{"formula": "hafnium vanadium silicide HfVSi", "sg": "P4/nmm", "xc": "MS-B86bl", "volume [Å³ per atom]": 15.9}
{"formula": "Zr4HfCrN6", "sg": "C2/m", "xc": "DFT (r2SCAN)", "mean distance from the Hf site to its 4 nearest neighbours [Å]": 2.135}
{"formula": "monoclinic barium bismuthate", "sg": "C2/m", "xc": "BLYP", "density of states within about 0.2 eV of the Fermi level [states/eV per atom]": 0.144}
{"formula": "MoWIr6Ge8", "sg": "R3", "case": "at 4 GPa", "xc": "DFT (PBEsol)", "volume [Å³ per atom]": 14.7}
{"formula": "intermetallic RuPd₅", "sg": "C2/m", "case": "+0.8% strain applied along the [100] axis", "xc": "DFT (r2SCAN)", "lattice constant a [Å]": 4.798, "lattice constant b [Å]": 8.220, "lattice constant c [Å]": 4.757, "density [g/cm³]": 11.91, "mean distance to the nearest neighbour [Å]": 2.716, "shortest distance from Pd to its first shell of neighbours [Å]": 2.677}
{"formula": "YRu3Si2", "sg": "P6/mmm", "case": "+1% biaxial strain in the (10-10) plane", "xc": "DFT (PBEsol)", "remark": "doubtful", "density of states within about 0.2 eV of the Fermi level [states/eV per atom]": 0.955}
{"formula": "sodium iron trifluoride", "sg": "Cmcm", "case": "+2% strain applied along the [010] axis", "xc": "DFT-LDA", "net moment [μB per atom]": 0.80}
{"formula": "C4H12I4N2", "sg": "P-1", "case": "at 3 GPa", "xc": "hybrid DFT (HSE06)", "lowest optical phonon at the zone centre (negative if imaginary) [cm⁻¹]": 47.14}
{"formula": "cobalt nickel molybdenum oxide Co₂NiMoO₆", "sg": "R3", "xc": "optB88-vdW", "net moment [μB per atom]": 0.40}
{"formula": "intermetallic Ti₂Co₃Zn", "sg": "R3̄m", "xc": "BEEF-vdW", "density of states within about 0.2 eV of the Fermi level [states/eV per atom]": 1.388, "shear modulus (Hill average) [GPa]": 79.54, "Young's modulus (Hill average) [GPa]": 206.9, "elastic constant C11 [GPa]": 294.9, "elastic constant C12 [GPa]": 102.1, "elastic constant C13 [GPa]": 118.3}
{"formula": "intermetallic La₄Zn₃", "sg": "R3̄", "xc": "DFT (PBEsol)", "energy of formation [eV per atom]": -0.20}
{"formula": "In₈Sb₂AsP₃", "sg": "Pm", "xc": "DFT (PBEsol)", "bulk modulus [GPa]": 60}